DFT results

* γ-manganese(II) sulfide [P6₃mc, no. 186], at 3 GPa: mBEEF (remark: not the ground state) net magnetization 2.50 Bohr magnetons per atom